First-principles data

crystal  space group  case  theory  remark  result  observed
jacobsite (manganous ferrite)  -  -  LDA  -  electronic density of states near the Fermi level (within about 0.4 eV) 0.602 states/eV per atom; spin polarization near E<sub>F</sub> -20.81 %; largest local spin magnetic moment μ<sub>spin</sub> 3.687 μ_B  ordered moment = 4.6 μB (spinel, for Mn, 4.2 K, tetrahedral A-site average, about 81% Mn, rest Fe, neutron diffraction)
Si<sub>2</sub>CGe  P3m1  +3% biaxial strain in the (0001) plane  GFN1-xTB (tight binding)  -  electronic density of states near the Fermi level (within about 0.4 eV) 0.044 states/eV per atom; E<sub>strain</sub> 18.95 meV/atom; mean in-plane normal stress in the tension-positive convention 5.917 GPa  -
η-MgZn2  P63/mmc  -  PBE  doubtful  electronic density of states near the Fermi level (within about 0.4 eV) 0.264 states/eV per atom  -
Ta5WC2N4  Cm  -  r²SCAN  -  electronic density of states near the Fermi level (within about 0.4 eV) 0.140 states/eV per atom  -
Au2CuSn3  P-3m1  -  PBE  -  electronic density of states near the Fermi level (within about 0.4 eV) 0.338 states/eV per atom  -
Ba<sub>3</sub>TaTi<sub>2</sub>O<sub>9</sub>  P4/mmm  -4.5% uniaxial strain along [100], other dimensions held  PBE  doubtful  electronic density of states near the Fermi level (within about 0.4 eV) 0.187 states/eV per atom  -
HfTaMoC<sub>3</sub>  P-3m1  -0.75% uniaxial strain along [11-20]  r²SCAN  -  electronic density of states near the Fermi level (within about 0.4 eV) 0.333 states/eV per atom; E<sub>strain</sub> 1.018 meV/atom; applied uniaxial stress (σ > 0 for tension) -3.685 GPa  -
m-Ni<sub>4</sub>B<sub>3</sub>  -  -  PBEsol  -  electronic density of states near the Fermi level (within about 0.4 eV) 0.423 states/eV per atom  -